{"compound": "melt-quenched amorphous InGaZnO₄ (quench rate 270 K/ps)", "system": "O atom (bonded to 2 In and 1 Ga; 3.14 Å from the defect) at an O vacancy (charge +2; the missing O was bonded to 1 In, 1 Ga and 1 Zn; nearest metals Zn at 2.1 Å, In at 2.5 Å, Ga at 3.0 Å, Ga at 3.1 Å and Ga at 3.5 Å)", "method": "DFT-r2SCAN", "remark": "not checked against measurements; a learned potential made the glass; without the cell's charged background, about 0.2 eV higher per unit of positive charge; with the core hole its sign may differ", "initial-state contribution to the O 1s binding energy shift from the average over O atoms in the defect-free film [eV]": -0.01, "O 1s BE shift (initial state only, same atom, defective minus pristine) [eV]": 0.23}